Within r²SCAN-D4/SMD//B3LYP-D4, the aqueous-phase H2O2 oxidation of the Si-Si bond in a SiF3-Si(GeH3)3 cluster representing SiGe (3 further explicit waters, etchant at 1 mol/L, multistep oxidation) (remark: this method missed its lab check) is found to have a Gibbs free energy barrier at 25 °C (largest rise from the reactants or any preceding minimum) of 33.2 kJ mol⁻¹ and a log₁₀(k_TST/s⁻¹) per bond (25 °C, [etchant] = 1 M) of 7.0.

Ge–Si bond oxidation in GeH2F-SiH3 (SiGe cluster model) by aqueous H2O2 (3 further explicit waters, etchant at 1 mol/L, an alternative to the lowest path found, multistep oxidation) was studied in ωB97M-V/C-PCM//B3LYP-D4 (remark: this method missed its lab check; ωB97M-V's barriers for Ge and SiGe are far above those from measured etch rates), where its Gibbs free energy barrier at 25 °C (largest rise from the reactants or any preceding minimum) equals 112.0 kJ mol⁻¹.

Within PBE0-D3(BJ)/SMD//B3LYP-D4, the aqueous cleavage of the Si-Si bond of SiH2-Si on an edge of a ten-atom cage cut from silicon and capped with H, as on a (100) face (a cluster model of silicon) by acid hydrolysis with H3O⁺ (3 further explicit waters, etchant at 1 mol/L, direct path with no adduct) (remark: this method missed its lab check; probably too high, as the hydronium must stay beside the bond) is found to have a Gibbs free energy barrier at 25 °C (largest rise from the reactants or any preceding minimum) of 170.8 kJ mol⁻¹ and a log₁₀(k_TST/s⁻¹) per bond (25 °C, [etchant] = 1 M) of -17.1.

Within DLPNO-CCSD(T)/CBS//B3LYP-D4 plus ωB97M-V/SMD solvation, the aqueous cleavage of the Si-Si bond of Si(OH)3-SiH2CH3 (a cluster model of carbon-doped silicon) by HF (3 further explicit waters, etchant at 1 mol/L, associative path) (remark: this method missed its lab check) is found to have a Gibbs free energy barrier at 25 °C (largest rise from the reactants or any preceding minimum) of 112.5 kJ mol⁻¹ and a log₁₀(k_TST/s⁻¹) per bond (25 °C, [etchant] = 1 M) of -6.9.